Calculated properties

1. TaCl5 on bare θ-TaN(0001) with an Ta outermost layer, coverage 1.12 per nm², reacted: split into TaCl3 (on Ta) and 2 × Cl (on Ta), 2 Ta-Cl bonds opened: vdW-DF2 (remark: the same calculation in r2SCAN+rVV10 missed its lab check; the surface is metastable, as it has a lower form; other products may be lower) adsorption energy with surface reaction, referenced to the gas-phase molecule (exothermic negative) -5.09 eV
2. interstitial oxygen near the interfaces of SiO2 with the two polar faces of Al0.25Ga0.75N, 5.1 Å into the Al0.25Ga0.75N from interface 2, the N face, (000-1), of Al0.25Ga0.75N against SiO2, bonded to 2 Al + 2 Ga at charge +2, bonded to 3 Al at charge -2: TASK (remark: one site in one model; shallow levels aren't counted; includes a wider rearrangement of the stack; the defect moves or rebonds away from this site) thermodynamically stable charge state for EF at the Al0.25Ga0.75N valence band maximum 2 e, stable charge state at the CBM of Al0.25Ga0.75N -2 e